Simulation summary

We ran r²SCAN+rVV10 on the reaction BH2* + H* → BH* + H2(g) (elimination from an adsorbed fragment; the group's H leaves with the other site's H) at neighbouring atoms of two dimers in one row (Si-BH2 and Si-H) on otherwise H-terminated Si(001)-(2×1) (2.36 nm² simulation cell) and found that its zero-point correction to ΔE$_{rxn}$, to the separated products is -0.17 eV. We ran r²SCAN with HSE06 band edges on Ru in an interstitial position in rutile magnesium difluoride (space group P4$_2$/mnm) (using elemental reference phases for the atomic chemical potentials) (remark: a lower state may be missing; an unsure finite-size correction; not checked against measurements) and found that its energy of defect formation with the Fermi level at the gap centre is 6.41 eV and its defect charge state q (E$_F$ at midgap) is 2 e. We ran HSE06 at r²SCAN's lattice on an O interstitial neighboring Cl at the O position in monoclinic zirconium oxide (space group P2$_1$/c) (charge +1, at a 3-fold site of O, C1 symmetry, local vibrational mode: the only one, mainly a stretch of O-O) (remark: its lab check passed, but had no case like this) and found that its harmonic vibrational wavenumber is 981 cm⁻¹. We ran HSE06 on r²SCAN geometries on an O atom (bonded to 1 In and 2 Ga; 2.98 Å from the defect) at an O vacancy (charge +2; the missing O was bonded to 2 In and 2 Ga; nearest metals Ga at 2.2 Å, In at 2.4 Å, In at 2.5 Å, Ga at 3.0 Å and Ga at 3.3 Å) in amorphous In-Ga-Zn-O (In:Ga:Zn = 2:3:1) (remark: such values missed their lab check; a learned potential made the glass) and found that its ¹⁷O quadrupole coupling C_Q (eQV_zz/h) is 6.43 MHz. When P at the Se position neighboring O at the Se position in 2H-tungsten(IV) selenide (space group P6$_3$/mmc) (2H polytype, at the measured lattice, charge -1, C3v symmetry, local vibrational mode: the 2nd highest of 5, 2-fold degenerate) is calculated with r2SCAN meta-GGA, the fraction of the mode's kinetic energy localized on the defect's O atom is 0.96. When Zn in an interstitial position in α-germanium (at the measured lattice, charge +1, spin 1/2, about Td symmetry, nucleus: Ge with 4 Ge at 2.44 to 2.45 Å, 4.71 Å from the atom with the most spin, mean of 12 alike) is calculated with DD-PBE0 on HSE06 geometries (remark: probably depends on the cell's size), the spin density integrated over the atom's Voronoi cell is 0.008 electrons. When cleavage of the bond between Al and CH$_3$CH(CH$_2$)CH$_3$ in CpAl(CH$_3$CH(CH$_2$)CH$_3$)2* yielding CpAl(CH$_3$CH(CH$_2$)CH$_3$)* + CH$_3$CH(CH$_2$)CH$_3$* on the Al/Ir-terminated IrAl(110) slab is calculated with r²SCAN+rVV10//rev-vdW-DF2 (remark: the same calculation in rev-vdW-DF2 missed its lab check; an adsorbate's ring lies on the surface, and has nearly left its metal), the activation energy from the adsorbed reactant is 0.41 eV. We ran HSE06 on r²SCAN geometries on an O atom (bonded to 4 In at 2.14 to 2.41 Å) in amorphous In-Ga-Zn-O (In:Ga:Zn = 3:1:1) (defect-free, melt-quenched sample 6) (remark: such values missed their lab check; a learned potential made the glass) and found that its ¹⁷O quadrupole coupling C_Q (eQV_zz/h) is 3.62 MHz. We ran DFT (PBEsol) on the band of the torsion of CH3 bonded to C (2 modes per cell) at the reacting site before the step O-H* + O-SiH2(NHtBu)* → (O)2SiH2* + tBuNH2 (earlier: SiH2(NHtBu)2 binds at O-H and loses NHtBu as tBuNH2) on a-InGaZnO$_4$ (6.9 OH/nm²) (slab model with a cell area of 1.2 nm²) (remark: not checked against measurements; one small patch, and a learned potential made the glass; rough, from few k-points) and found that its integrated IR absorption intensity per cell, summed over both in-plane polarisations is 11 km/mol. When one P atom on free-standing monolayer 1H-MoS2 with O in place of one S of the upper face is calculated with RPBE-D3(0) on r²SCAN+rVV10 geometries (remark: r2SCAN+rVV10 missed the one such barrier measured; bonds of the sheet break open; a trap on the path costs more to leave; the atom probably desorbs more easily than it passes; partly strain, at r2SCAN+rVV10's lattice constant), the permeation barrier from above, referenced to the landing site is 3.40 eV and the E$_b$ (from below, from the landing site) is 3.45 eV. When the fourth transition state in the aqueous cleavage of the Si-N bond of SiF2-NH in the ring SiF2NH(SiH2NH) (a cluster model of silicon nitride) by water (helped by H3PO4) (3 further explicit waters, etchant at 1 mol/L, associative path; at this point: H transfer) is calculated with ωB97M-V/SMD//B3LYP-D4, the Wiberg bond index of the Si–N bond to the leaving group is 0.64, the IAO partial charge of the central Si is 1.84 e and the IAO charge on the leaving N is -1.20 e. When the aqueous cleavage of the Si-Si bond of SiH(SiH3)2-SiH3 (a cluster model of silicon) by HF2⁻ (6 further explicit waters, etchant at 1 mol/L, associative path) is calculated with PBE0-D3(BJ)/SMD//B3LYP-D4 (remark: this method missed its lab check), the Gibbs energy change ΔG for forming the prereaction complex from the separated reactants at 25 °C is 33.8 kJ/mol, the relative Gibbs energy of TS1 (Si-F formation, 25 °C, separated reactants taken as zero) is 83.0 kJ/mol, the Gibbs energy change from the separated reactants to the first intermediate (adduct) at 25 °C is 70.6 kJ/mol, the Gibbs free energy of the second intermediate (bond cleaved, new group on the central atom) relative to the separated reactants at 25 °C is 120.6 kJ/mol, the ΔG(TS3, 2 H transfers) vs. separated reactants at 25 °C is 128.9 kJ/mol and the free energy of the product complex with respect to the isolated reactants at 25 °C is -10.6 kJ/mol. We ran HSE06 on r²SCAN geometries on an O atom (bonded to 3 In and 1 Ga at 2.00 to 2.26 Å) in amorphous In-Ga-O with In:Ga = 3:1 (defect-free, melt-quenched sample 5) (remark: such values missed their lab check; a learned potential made the glass) and found that its ¹⁷O quadrupole coupling C_Q (eQV_zz/h) is -0.69 MHz. When polar orthorhombic (Pca21) Hf0.75Zr0.25O2 with Ca on 6.25% of the cation sites and compensating vacancies on 3.12% of the O sites (stress-free, one quasi-random Hf23Zr7Ca2O62 cell, single domain, axis 1 the long one and 3 along the polarization as counted from fluorite) is calculated with DFT-LDA (remark: not checked against measurements), the piezoelectric coefficient e$_{33}$ is -1.29 C/m², the piezoelectric coefficient e$_{31}$ is -0.65 C/m², the piezoelectric coefficient e$_{32}$ is -1.39 C/m², the piezoelectric coefficient e$_{15}$ is -0.06 C/m² and the piezoelectric coefficient e$_{24}$ is 0.64 C/m². We ran harmonic transition-state theory on RPBE//rev-vdW-DF2 on the elementary step HI* → H* + I* on F/Mo(110) (F precoverage 10.7 nm⁻²) (periodic surface cell of 1.12 square nanometres) (remark: the layer has a lower arrangement that the search missed; the layer rearranges into a higher form than its reference, and a lower one may exist; any barrier to entering the layer is left out; the saddle is mainly another motion than the bond's breaking) and found that its log10(reaction probability per collision from the gas) at 300 °C, site blocking by the layer ignored is -3.2. We ran r²SCAN on a learned potential's geometries on an added hydrogen atom in amorphous Ru$_{80}$P$_{20}$ (average over simulation cells) (remark: a learned potential made the glass) and found that its mean elementary jump distance along the easiest system-spanning path is 1.5 angstrom. We ran r²SCAN+rVV10 on the reaction N-H* + N-Sn(NMe2)3* → (N)2Sn(NMe2)2* + HNMe2 (later ligand exchange; following N-H* + Sn(NMe2)4 → N-Sn(NMe2)3* + HNMe2; the grafted Sn is bonded to one NH of the surface) on (0001)-oriented beta-Si$_3$N$_4$ with surface concentrations of 6.0 NH$_2$/nm2 and 6.0 NH/nm2 (computational cell spanning 1.50 nm^2) (remark: may be largely strain) and found that its zero-point vibrational energy correction to the reaction energy with the products separated is -0.02 eV. When the aqueous cleavage of the Si-Si bond of SiH2(NH2)-SiH3 (a cluster model of silicon-rich nitride) by water (3 further explicit waters, in pure water, an alternative to the lowest path found, associative path) is calculated with PBE0-D3(BJ)/SMD//B3LYP-D4 (remark: this method missed its lab check), the Gibbs free energy barrier at 25 °C (largest rise from the reactants or any preceding minimum) is 74.2 kJ/mol. When Pd at the N position in zirconium(III) nitride (space group Fm$\bar{3}$m) is calculated with optB86b-vdW on r²SCAN geometries (remark: not checked against measurements), the Pd impurity formation energy, referenced to bulk Pd and N$_2$ is 6.03 eV. We ran r²SCAN molecular dynamics on one impact of a neutral 50 eV Ar atom on bare monoclinic HfO$_2$($\bar{1}$11) slab (impact at θ$_i$ = 30°, aimed 1.97 Å off O lying 1.0 Å below the top and 0.48 Å off Hf lying 1.5 Å below the top, slab held at 0 K, depths counted downward from the highest host atom, negative above it) (remark: one trajectory, not a mean) and found that its total kinetic energy of the slab atoms after 27.9 fs is 5.78 eV, its total kinetic energy of the slab atoms after 40.9 fs is 18.80 eV, its total kinetic energy of the slab atoms after 52.3 fs is 13.62 eV, its total kinetic energy of the slab atoms after 58 fs is 11.79 eV, its total kinetic energy of the slab atoms after 69.4 fs is 9.33 eV and its total kinetic energy of the slab atoms after 110.6 fs is 8.36 eV. When Rh(MeCp)(chd) adsorbed on Rh(211) precovered with 7.9 O per nm² (1.78 nm² cell, chd: 1,3-cyclohexadiene) is calculated with RPBE//rev-vdW-DF2 (remark: the same calculation in rev-vdW-DF2 missed its lab check on clean surfaces; the layer rearranges into a higher form than its reference, and a lower one may exist; an adsorbate's ring lies on the surface, and has nearly left its metal; it binds differently on the clean surface), the ΔE$_{ads}$ relative to the clean surface (positive = weaker adsorption) is 1.99 eV. When the band of the O-H stretch of weakly hydrogen-bonded OH bonded to Si (mixed with the O-H stretch of weakly hydrogen-bonded OH bonded to Hf and Si; one mode per cell) at the reacting site after the step O-HfBr3* + H → O-HfBr2* + HBr (earlier: HfBr4 binds at O-H and loses Br as HBr) on α-cristobalite SiO2(101) with 4.9 single silanols per nm² (1.6 nm² cell) is calculated with rev-vdW-DF2 (remark: not checked against measurements; the product may have lower forms), the out-of-plane IR intensity per cell is 130 km/mol. We ran r2SCAN meta-GGA on interstitial H in amorphous Sn-Zn oxide (Sn:Zn = 1:1) (155-atom sample no. 4) (remark: a learned potential made the glass; not checked against measurements; the RPA puts such levels lower in energy) and found that its E$_{CBM}$ − ε(+1/-1) for the lowest-energy site at each q (hydride only at q = -1) is -1.19 eV and its (+1/-1) charge transition level below the conduction band minimum, between the most stable site of each charge state is -0.77 eV. We ran r2SCAN meta-GGA on Si at the Hf position neighboring C at the O position in hafnium zirconate (space group Pc) (polar orthorhombic phase, Hf and Zr in alternate (001) planes, charge +2, at a 4-fold site of O, C1 symmetry, atom: the defect's C, with 2 O, 1 Si and 2 Zr as neighbours) and found that its largest wavenumber from the one-atom partial Hessian (rest of the lattice frozen) is 879 cm⁻¹, its Einstein wavenumber along the intermediate principal axis (all other atoms fixed) is 686 cm⁻¹ and its Einstein wavenumber along the softest principal axis (all other atoms fixed) is 608 cm⁻¹.